DFT results

compound  system  functional  remark  spin-up areal resistance [fΩ m²]  RA of the spin-down channel alone [fΩ m²]
Mn at the Σ3 (111)[1-10] symmetric tilt grain boundary (coherent twin) in fcc Cu  substituting for Cu, 1.51 solute atoms per nm²  r2SCAN + Landauer transport  this method missed its lab check on pure metals' clean boundaries; the solute hardly binds there; the solute's site lies off the boundary plane; what a magnetic solute adds depends strongly on the functional; may not be converged  0.0590  0.234